Simulation summary

1. Cl transfer from adsorbed SiH₂Cl to the Si/Ti-terminated C54-TiSi₂(131) surface (unit cell with a < b < c) to give SiH₂* and Cl*: RPBE//rev-vdW-DF2 (remark: not checked against measurements) reaction energy (each species adsorbed separately) -0.85 eV
2. β-Si3N4(0001) with 6.0 OH and 6.0 NH per nm², reaction O-H* + Ru(EtCp)2 → O-Ru(EtCp)* + EtCpH (Ru(EtCp)2 = bis(ethylcyclopentadienyl)ruthenium), 1.50 nm² cell: rev-vdW-DF2//r2SCAN+rVV10 (remark: not checked against measurements; the slab has a lower form) reaction energy (from the separated reactants to the adsorbed products) 0.70 eV, reaction energy (from the separated reactants to the separated products) 1.97 eV, reaction energy (from the separated reactants to the separated products, with the surface annealed) 1.86 eV, desorption energy of the gaseous product 1.27 eV
3. hydroxylated m-ZrO₂(1̄11) with 4.5 bridging OH/nm², reaction O-H* + Hf(NMe2)4 → O-Hf(NMe2)3* + HNMe2 (Hf(NMe2)4 = tetrakis(dimethylamido)hafnium) at a full inhibitor layer of butanal (bound by butanal + H* → C4H9O*; 3.0 per nm²), supercell area of 1.33 nm²: rev-vdW-DF2//r2SCAN+rVV10 (remark: not checked against measurements) reaction energy (from the separated reactants to the adsorbed products) -0.69 eV
4. amorphous HfO2 with 6.7 OH per nm², reaction O-[C6H11]* + HfCl4 → O-HfCl3* + [C6H11]Cl at a full inhibitor layer of 3-hexyne (bound by hexyne + H* → C6H11*; 2.5 per nm²), 1.19 nm² cell: HSE06-D3(BJ)//r2SCAN+rVV10 (remark: not checked against measurements; one patch of a glass that a learned potential made) reaction energy (from the separated reactants to the adsorbed products) -1.12 eV
5. loss of one O atom from adsorbed O₃ to the Rh(111) surface, leaving O₂* and O*, at a chlorine precoverage of 6.0 atoms per nm², A = 1.01 nm²: RPBE//rev-vdW-DF2 (remark: not checked against measurements; an adsorbed state may be short-lived; it may split as it lands) reaction energy (each species adsorbed separately) -1.99 eV
6. bond scission in adsorbed AlH₃(N(CH₃)₃) yielding the adsorbates AlH₃ and N(CH₃)₃ on the Ru(0001) facet: RPBE//rev-vdW-DF2 (remark: this method puts whole depositions too far uphill) reaction energy (each species adsorbed separately) 0.96 eV
7. Si(100)-(2×1) with one Si–OH and one Si–H per dimer and all Si–OH sites along the same edge of the row, reaction O-H* + Ru(EtCp)2 → O-Ru(EtCp)* + EtCpH (Ru(EtCp)2 = bis(ethylcyclopentadienyl)ruthenium) at a full inhibitor layer of (dimethylamino)trimethylsilane (bound by SiMe3(NMe2) + H* → SiC3H9* + C2H7N; 3.4 per nm²), less one molecule per cell,, supercell area of 1.18 nm²: optB88-vdW//r2SCAN+rVV10 (remark: not checked against measurements) reaction energy (from the separated reactants to the adsorbed products) 0.97 eV
8. reaction Mo((CH3)3CN)2N* → Mo((CH3)3CN)N* + (CH3)3CN* on Mo/N-terminated β-Mo2N(001): rev-vdW-DF2 (remark: this method puts whole depositions too far uphill; the program warned about an electronic state) reaction energy (each species adsorbed separately) 0.18 eV